Simulation summary

Ca<sub>4</sub>Cu in C2/m; r2SCAN meta-GGA; mean Bader basin volume (Ca) 28.8 Å³; mean Bader basin volume (Cu) 53.6 Å³
Sr<sub>5</sub>Au<sub>4</sub>Ge in P4/mmm; r2SCAN meta-GGA; mean Bader basin volume (Sr) 19.6 Å³; mean Bader basin volume (Au) 35.8 Å³; mean Bader basin volume (Ge) 36.9 Å³
HfTiZnC in R3m; r2SCAN meta-GGA; mean Bader basin volume (Hf) 13.9 Å³; mean Bader basin volume (Ti) 10.2 Å³; mean Bader basin volume (Zn) 21.9 Å³; mean Bader basin volume (C) 13.4 Å³
MgAgInSn in Cm; r2SCAN meta-GGA; mean Bader basin volume (Mg) 7.7 Å³; mean Bader basin volume (Ag) 26.5 Å³; mean Bader basin volume (In) 28.6 Å³; mean Bader basin volume (Sn) 33.3 Å³
Ca<sub>5</sub>MgTe<sub>6</sub> in C2/m; r2SCAN+rVV10; mean Bader basin volume (Ca) 14.6 Å³; mean Bader basin volume (Mg) 7.3 Å³; mean Bader basin volume (Te) 48.5 Å³
Y2Cu2Zn in Immm; r2SCAN meta-GGA; mean Bader basin volume (Y) 17.1 Å³; mean Bader basin volume (Cu) 20.9 Å³; mean Bader basin volume (Zn) 21.8 Å³
Sc3TiNb3N8 in R-3m; r2SCAN meta-GGA; mean Bader basin volume (Sc) 8.7 Å³; mean Bader basin volume (Ti) 7.1 Å³; mean Bader basin volume (Nb) 10.7 Å³; mean Bader basin volume (N) 12.9 Å³
Y3Al4Sn2 in C2/m; r2SCAN meta-GGA; mean Bader basin volume (Y) 17.7 Å³; mean Bader basin volume (Al) 17.4 Å³; mean Bader basin volume (Sn) 37.9 Å³
C<sub>11</sub>H<sub>16</sub>Cl<sub>3</sub>N<sub>3</sub>OV in P2<sub>1</sub>; r2SCAN+rVV10; mean Bader basin volume (N) 16.2 Å³; mean Bader basin volume (H) 5.5 Å³; mean Bader basin volume (V) 8.2 Å³; mean Bader basin volume (C) 10.4 Å³; mean Bader basin volume (O) 17.5 Å³; mean Bader basin volume (Cl) 30.7 Å³
CsAgCl<sub>4</sub> in C2/c; r2SCAN+rVV10; mean Bader basin volume (Cs) 36.0 Å³; mean Bader basin volume (Ag) 16.5 Å³; mean Bader basin volume (Cl) 30.7 Å³
BaZrIr in P4/nmm; r2SCAN meta-GGA; mean Bader basin volume (Ba) 31.2 Å³; mean Bader basin volume (Zr) 16.0 Å³; mean Bader basin volume (Ir) 38.0 Å³
TlCaLaBr6 in P-31c; r2SCAN+rVV10; mean Bader basin volume (Tl) 33.4 Å³; mean Bader basin volume (Ca) 13.7 Å³; mean Bader basin volume (La) 21.8 Å³; mean Bader basin volume (Br) 43.1 Å³
ordered ZrCu<sub>2</sub>Ga<sub>0.5</sub>Al<sub>0.5</sub> in P-3m1; r2SCAN meta-GGA; mean Bader basin volume (Zr) 14.3 Å³; mean Bader basin volume (Cu) 16.5 Å³; mean Bader basin volume (Ga) 16.6 Å³; mean Bader basin volume (Al) 10.4 Å³
LaSnO in P4/nmm; r2SCAN meta-GGA; mean Bader basin volume (La) 21.2 Å³; mean Bader basin volume (Sn) 35.1 Å³; mean Bader basin volume (O) 14.1 Å³
FeCo<sub>2</sub>Ge<sub>2</sub> in Pmma; r2SCAN meta-GGA; mean Bader basin volume (Fe) 11.4 Å³; mean Bader basin volume (Co) 11.1 Å³; mean Bader basin volume (Ge) 14.9 Å³
CsTlPbBr<sub>6</sub> in P312; r2SCAN+rVV10; mean Bader basin volume (Cs) 40.6 Å³; mean Bader basin volume (Tl) 19.7 Å³; mean Bader basin volume (Pb) 25.8 Å³; mean Bader basin volume (Br) 42.5 Å³